TiAl₅(010) surface [Cmmm] was studied in DFT-r2SCAN, where its specific surface energy equals 1.05 J/m2.